Within DFT-r2SCAN, MgZn5S6 (C222) (-2% uniaxial strain along [001]) is found to have a me* of 0.21 m₀.